First-principles data

* CuSrP<sub>3</sub> in #19: a search for other structures (r²SCAN, from learned potentials' guesses) energy of the lowest-lying other polymorph found by crystal structure prediction with respect to the given structure 19 meV/atom